PBE predicts that a boron dopant on a carbon site (B_C) in Si₂CGe in P4̄m2 (B doping level: 25%) has a density of states within about 0.4 eV of the Fermi level of 0.220 states/eV per atom.

GFN1-xTB (tight binding) predicts that Ga₃Al₂PAs₄ in R3m has a bulk modulus of 62 GPa.

PBEsol gives zinc-blende Si₀.₅Ge₀.₅ a longitudinal speed of sound in a polycrystal of 6.340 km/s, a transverse speed of sound in a polycrystal of 3.800 km/s and an elastic Debye temperature of 450.5 K.

LDA gives hexagonal close-packed Ni a density of states within about 0.2 eV of the Fermi level of 2.023 states/eV per atom, a mean Fermi velocity of 2.090 10⁵ m/s, a spin polarisation near the Fermi level of -82.21 % and a largest spin moment on one atom of 0.586 μB. In the lab, Ni (fcc, Fm-3m) shows an ordered moment of 0.6 μB (for Ni, 0 K, neutron diffraction).

PBE predicts that ordered Sr₀.₅Ca₀.₅F₂ in P4/mmm has a bulk modulus of 70 GPa.

PBE predicts that Mg₂Cd₂Zn₂S₅O in Cm has a density of 3.807 g/cm³, a mean distance to the nearest neighbour of 2.317 Å, a lattice constant a of 20.77 Å, a lattice constant b of 3.893 Å, a lattice constant c of 6.264 Å and a β of the conventional cell of 90.31 °.

PBEsol gives the (010) surface of Bi2Sb2STe5 in Cm (4.3 Å film) an ionization potential of 4.8 eV.

rSCAN gives the ordered Ga₀.₅Al₀.₅N (112̄0) surface in R3m (4.7-Å-thick slab) an electron affinity of 4.0 eV.

PBEsol gives ordered Ta₀.₅Nb₀.₅N in Imm2 a lattice constant a of 2.886 Å, a lattice constant b of 2.888 Å, a lattice constant c of 10.22 Å, a density of 11.77 g/cm³, a mean distance to the nearest neighbour of 2.206 Å and a shortest distance between two atoms of 2.199 Å.

PBE predicts that a neutral arsenic antisite on the indium site (As_In) in InGaNAs in R3m (28-atom host supercell) has a density of states within about 0.4 eV of the Fermi level of 0.095 states/eV per atom.

PET-OMat-S+D3(BJ) (machine-learned potential) gives a sheet of HfZrN2Cl2 in C2/m (1 layer) a formation energy of -2.1 eV per atom.

r²SCAN predicts that Hg4TiGeSe8 in C2 has a volume of 28 Å³ per atom.